1. KScSeTe (R3m): HSE03 calculated band gap 1.51 eV
2. Y₅AuSe₄ (I4/m), (100) slab, 13.6 Å thick layer: r2SCAN calculated band gap 0.00 eV
3. La₈Ag₂Al (C2/m), (110) slab, 9.8 Å thick layer: r2SCAN work function 2.69 eV
4. Ga₃B₅N₄As₄ (Cm), neutral vacant nitrogen site (site 1 of 4), 32-atom supercell: PBEsol density of states within about 0.4 eV of the Fermi level 0.112 states/eV per atom
5. Ta2W3Mo4 (P-3m1), (11-20) surface, 8.9 Å film: EAM (force field) surface energy 2.31 J/m²
6. Y₃Ni₂CuAl₃ (P6̄2m): r2SCAN formation energy -0.56 eV per atom
7. Li₆SnSi₂F₁₈ (P3): PBEsol+D3 (remark: doubtful: it includes the strain energy of another functional's geometry) energy of mixing from Li2SnF6 and Li2SiF6 in the P321 structure 2.990 meV/atom
8. NaFeF₃ (Pnma), (100) slab, 8.5 Å thick layer: PBEsol electron affinity 3.75 eV
9. YRh₄Ge₂ (P4₂/mnm): r2SCAN density of states within about 0.4 eV of the Fermi level 0.631 states/eV per atom
10. Mg₂Pd (I4₁/amd), neutral vacant magnesium site (14-fold site), 48-atom supercell: HSE06 density of states within about 0.4 eV of the Fermi level 0.325 states/eV per atom
11. MgZrPd2, (110) film, about 9 Å thick, with Zn for the outermost Mg: PBEsol work function 4.19 eV
12. YTaIr₂Sb₂ (Pmn2₁): PBEsol volume 21.1 Å³ per atom
13. Cs₂PtF₆ (P3̄m1), strontium on the cesium site, doped with 25% strontium: mBJ net spin moment of the cell 1 μB, largest spin moment on one atom 0.717 μB
14. SrWGaO₅ (C2/c), (110) slab, 10.3 Å thick layer: PET-MAD-S 1.6 (machine-learned potential) surface energy 0.91 J/m²
15. Sc₄Ag₂ZnGa (R3̄m): HSE03 density of states within about 0.4 eV of the Fermi level 0.598 states/eV per atom
16. Zr2PdNi2, (100) film, about 10 Å thick (on the ordered crystal's own axes), with Au for the outermost Ni: PBEsol work function 3.87 eV
17. PdZn₈ (I4/mmm), (100) slab, 8.1 Å thick layer: HISS (remark: doubtful: it includes the strain energy of another functional's geometry) surface energy 1.03 J/m²
18. La₉AlSn₂ (P4/mmm), bismuth on the tin site, substitution level 1/4: r2SCAN lattice constant a 5.029 Å, lattice constant c 15.13 Å, mean distance from the doped site to its 12 nearest neighbours 3.598 Å, change in volume per atom 0.279 %
19. SnSi₅CGe₅ (Cm): r2SCAN lattice constant a 16.77 Å, lattice constant b 3.822 Å, lattice constant c 7.739 Å
20. GdYSc2O6 (Pmn21): optB88-vdW+U electron effective mass 1.76 electron masses
21. RuGa₂Al₆ (P31m), neutral nitrogen at an interstitial site, 27-atom supercell: LDA density of states within about 0.4 eV of the Fermi level 0.308 states/eV per atom
22. In2AlF6 (C2/m), O substituting for F (2-fold site), 4.17% O: r2SCAN change in volume per atom 6.375 %
23. ThCr2Si2-type SmCo₂Si₂, (101) slab, 10.8 Å thick layer: MACE-MPA-0 (machine-learned potential) surface energy 1.86 J/m²
24. Hf2N (Pnnm), (010) surface, 5.4 Å film: optB88-vdW (remark: doubtful: it includes the strain energy of another functional's geometry) surface energy 2.65 J/m²
25. Ga₃TeSeS (Cm): rVV10 volume 26.8 Å³ per atom
26. Pt7Cu4 (P-1), (010) surface, 4.6 Å film: rMS-RPBEl (remark: doubtful: it includes the strain energy of another functional's geometry) surface energy 2.00 J/m²
27. Ti4CoCu3 (I4mm), (100) surface, 4.3 Å film: r2SCAN density of states within about 0.2 eV of the Fermi level 0.890 states/eV per atom
28. HfWSi (Pnma), nickel on the silicon site, substitution level 1/8: r2SCAN density of states within about 0.4 eV of the Fermi level 0.356 states/eV per atom
29. Cu₂SiTe₃ (Cc), iodine on the tellurium site (site 3 of 3), substitution level 1/18: HSE06 (remark: doubtful: a hybrid seldom loses a moment, so this one has probably kept a false state from its start) net spin moment of the cell 0.000 μB, largest spin moment on one atom 0.000 μB
30. Cr₂HfVN₄ (R3m), (112̄0) slab, 4.5 Å thick layer: PBEsol density of states within about 0.2 eV of the Fermi level 0.421 states/eV per atom, spin polarisation near the Fermi level 32.77 %, largest spin moment on one atom 2.124 μB
31. Cd₂HgZnTe₄ (Amm2), copper on the zinc site, substitution level 1/4: LDA (remark: doubtful: it includes the strain energy of another functional's geometry) substitution energy 1.14 eV
32. Zn₃N₂ (Ia3̄), sulfur on the nitrogen site (site 2 of 2), substitution level 1/16: PET-OMat-S (machine-learned potential) substitution energy -0.72 eV